Calculated properties

Crystal, Space group, System, Theory, Remark, Result, expt.
Al2SeS, R3m, -, PBE+D3, -, volume 23.5 Å3/atom, -
CdSn2ZnO4 (cadmium tin zinc oxide), P4mm, -, r²SCAN+D3(BJ), -, volume 14.9 Å3/atom, -
Th5Sb3 (thorium antimonide), P6_3/mcm, -, WC, -, density of electronic states g(E) within roughly 0.4 eV on either side of the Fermi level 1.141 states/eV per atom, -
intermetallic MnFePtNi5, P4/mmm, -, optB88-vdW, -, theoretical band-gap energy 0.00 eV, -
Cu2CoMnO4 (copper cobalt manganese oxide), I-4m2, -, PBEsol, -, magnetic moment 0.57 μB per atom, -
β-NaFeO2-type magnesium silicon nitride, -, -1.2% uniaxial strain along [010], HSE03, -, theoretical band-gap energy 5.31 eV, unstrained MgSiN2 (Pna21): band gap = 5.6 eV (X-ray emission and absorption)
Ba2PbSn3O9 (barium lead tin oxide), P4/mmm, -, r²SCAN, doubtful, hole effective mass m_h* harmonically averaged over directions 1.606 m_e, -
Cd2STe, P3m1, "+1.5% biaxial strain in the (0001) plane, other dimensions held", PBEsol, doubtful: the gap is so narrow that the bands may be crossed or inverted, theoretical min. direct gap 0.037 eV, -
AlBN2, P-4m2, -, RPBE+D3, doubtful, hole effective mass m_h* harmonically averaged over directions 0.727 m_e, -
Fe4AsP, P2_1/m, spins ferromagnetic, PBE, -, magnetic moment 0.99 μB per atom, -
HfVN2 (hafnium vanadium nitride), P-6m2, -, LDA, -, density of electronic states g(E) within roughly 0.2 eV on either side of the Fermi level 0.639 states/eV per atom; average Fermi velocity 3.613 10⁵ m/s, -
cubic double perovskite Sr2CdWO6, Fm-3m, at 2 GPa, PBEsol, -, CBM effective mass 1.94 m_e, -
Zn2SeTe, R3m, -, PBEsol, -, volume 25.0 Å3/atom, -
CaFeP (calcium iron phosphide), P-6m2, -, PBE, -, formation energy per atom -0.61 eV per atom, -
Cd2Hg2S3Se, P3m1, +2% biaxial strain in the (10-10) plane, Stillinger-Weber (force field), without LO-TO splitting, highest Γ-point phonon frequency 362 1/cm, -
WMoO6 (tungsten molybdenum oxide), Pmc2_1, -0.5% uniaxial strain along [010], rVV10, -, volume 12.8 Å3/atom, -